Calculated properties

Au7 Zn1 [Fm-3m] / DFT-r2SCAN / shear modulus of elasticity: 15.5 GPa / modulus of elasticity: 45.1 GPa / Poisson's ratio σ: 0.45 / calculated density: 17.5 g/cc / bulk modulus of elasticity: 149 GPa / elastic anisotropy (universal index): 0.76